- gas-phase dissociative ionization e⁻ + Ta(NEt)Cl3 → Ta(NEt)Cl2 + Cl⁺ + 2 e⁻: PBE0-D3(BJ)//ωB97X-D3(BJ) (remark: not checked against measurements) thermodynamic threshold energy at 0 K 17.86 eV
- Cu2SrSi2 (I4/mmm), (001) top surface, current in that plane and perpendicular to [100], single crystal with fully diffuse surfaces: r2SCAN + a Boltzmann size-effect model (remark: not checked against measurements; its bulk resistivity comes from a calculation that missed its lab check) line resistivity at 295 K (5 nm CD, aspect ratio 1) 42.5 μΩ cm, line resistivity at 295 K (10 nm CD, aspect ratio 1) 26.6 μΩ cm, line resistivity at 295 K (20 nm CD, aspect ratio 1) 18.6 μΩ cm
- non-crystalline InGaZnO4 formed by cooling at 270 kelvin per picosecond, O atom (bonded to 3 In and 1 Zn at 2.10 to 2.27 Å), defect-free, quenched sample 1: r2SCAN with semicore states (remark: such values missed their lab check; a learned potential made the glass) ¹⁷O quadrupole coupling constant (C_Q) -3.24 MHz
- bare (0001) face of ruthenium, tetrakis(tert-butoxo)hafnium adsorbed on a full inhibitor layer of aniline (bound by aniline → C6H6N* + ½ H2; 1.9 per nm²), 1.57 nm² cell: optB88-vdW//r2SCAN+rVV10 (remark: not checked against measurements) adsorption energy of the intact molecule, negative when bound -1.45 eV
- β-Si3N4(0001) with 6.0 NH2/nm² and 6.0 NH/nm², band of the antisymmetric C-H stretch of CH3 bonded to N (the lower in wavenumber of 2 such; one mode per cell) at the reacting site after the step N-H* + SiMe2(NMe2)2 → N-SiMe(NMe2)2* + CH4, 1.5 nm² cell: DFT (PBEsol) (remark: not checked against measurements; the product may have lower forms; rough, from few k-points) IR band intensity per simulation cell (sum over both field directions parallel to the surface) 15 km/mol
- reaction Ni(acac)* → Ni* + acac* on Si-terminated NiSi2(111), acac: acetylacetonate: optB88-vdW//rev-vdW-DF2 (remark: this method puts whole depositions too far uphill) reaction energy for separately adsorbed reactants and products 0.16 eV
- a shorted capacitor of tetragonal (P4mm) PbTiO3 (001) between Pt(001) electrodes, 17 cation planes thick, ending in PbO, fcc Pt strained to fit the film, abrupt single-domain model, with Ca in place of all the outermost cations at its top interface, polarized toward the top interface, planes counted from the interface that the polarization points away from: r2SCAN+rVV10 (remark: not checked against measurements) local density of states at the Fermi energy in cation plane 7 1.8e-05 per eV per cation, local density of states at the Fermi energy in cation plane 8 1.6e-05 per eV per cation, local density of states at the Fermi energy in cation plane 9 1.4e-05 per eV per cation, local density of states at the Fermi energy in cation plane 10 4.4e-05 per eV per cation, local density of states at the Fermi energy in cation plane 11 0.00011 per eV per cation, local density of states at the Fermi energy in cation plane 12 0.0052 per eV per cation
- Al2O3, recoiling O atom, corundum structure, bonded to 4 Al, 190-atom cell at 0 K, kicked along [-0.23 1 -0.77 0.51], 55° from pointing at a bonded neighbour, on a line that passes 0.7 Å from the O atom 2.6 Å ahead: r2SCAN molecular dynamics peak kinetic energy of any non-PKA atom (35.7 eV recoil) 6.6 eV, peak kinetic energy of any non-PKA atom (39.1 eV recoil) 7.8 eV, peak kinetic energy of any non-PKA atom (42.8 eV recoil) 9.0 eV
- gaseous [(InI3)2]⁺, doublet, rearranged, cation of: indium triiodide dimer: ωB97X-D3(BJ) zero point energy (ZPE) 0.129 eV, lowest vibrational frequency in the harmonic approximation 25 1/cm, maximum harmonic wavenumber ν̃_max 266 1/cm
- ZrHfO4 (Cmmm), lanthanum-for-zirconium substitution: r2SCAN with HSE06 band edges + a polaron self-interaction correction (remark: less sure for a partly filled d or f shell; the host's gap may be too narrow; this method missed its lab check) charge-state transition level (0/-) referenced to the VBM 0.57 eV, charge-state transition level (0/-) under the CBM 4.73 eV
- Sn-O bond breaking by OH⁻(aq) in SnO2 modeled as a Sn(OH)2F-OSn(OH)3 cluster, 3 further explicit waters, etchant at 1 mol/L, hydrolysis: ωB97M-V/SMD//B3LYP-D4 (remark: this method missed its lab check; includes the metal's uptake of water; the metal may hold too few waters; forms with a further bridge, which can be much lower, were left out) electronic energy of the reactant complex relative to the isolated reactants -252.6 kJ mol⁻¹, electronic activation energy ΔE‡ for breaking the Sn–O bond, referenced to infinitely separated reactants -206.8 kJ mol⁻¹, electronic energy of the post-reaction complex with respect to the separated reactants -225.9 kJ mol⁻¹
- generalized stacking fault at half of the 1/6[11-2] displacement on (111) in a random fcc Cu0.833Ni0.167 alloy, without segregation: r2SCAN meta-GGA (remark: rough) dilation normal to the fault plane 0.06 Å
- clean (100)-oriented TiN surface, reaction HfCp2Me2 → Hf(C5H5)Me2* + C5H5* (HfCp2Me2 = bis(cyclopentadienyl)dimethylhafnium), 1.16 nm² cell: RPBE//r2SCAN+rVV10 (remark: r2SCAN+rVV10 missed its lab check on barriers) energy barrier with respect to the adsorbed state 1.87 eV, energy of the transition state with respect to the separated reactants 2.32 eV
- diamond (C), chlorine at a substitutional site, charge -1, spin 1, about C2v symmetry, nucleus: C with 4 C at 1.48 to 1.56 Å, 1.48 Å from the atom with the most spin, mean of 4 alike: HSE06 hybrid DFT isotropic HFCC for ¹³C -12.0 MHz, axial component b of the carbon-13 hyperfine tensor (A∥ = a + 2b) 0.50 MHz, net spin within the atom's Voronoi cell -0.003 electrons, spin-up minus spin-down s occupation in the atom's PAW sphere -0.004 electrons, N_p↑ − N_p↓ in the atom's PAW sphere -0.017 electrons
- CH3C(N)NCH(CH2)CH2(a) → CH3C(N)NCH(CH)CH2(a) + H(a) on CoAl(110)-Al/Co: optB88-vdW//rev-vdW-DF2 (remark: the same calculation in rev-vdW-DF2 missed its lab check) activation energy (E_a) relative to the adsorbed reactant state 0.52 eV
- bare (111) face of copper, reaction Hf(NMe2)4 → C8H23HfN4* + H* (by C-H scission; Hf(NMe2)4 = tetrakis(dimethylamido)hafnium) at a full inhibitor layer of 1,3-dimethylimidazol-2-ylidene (bound by IMe → C5H7N2* + ½ H2; 3.4 per nm²), less one molecule per cell,, 1.48 nm² cell, gas at 10 Pa: transition-state theory on rev-vdW-DF2//r2SCAN+rVV10 (remark: not checked against measurements; a product has no bond to the surface, and might desorb; from a constrained structure, not a true saddle; its electronic state is in doubt; the inhibitors move aside, over an unknown barrier; with estimated vibrations) base-10 logarithm of the reverse rate coefficient in s⁻¹ at 250 °C 10.8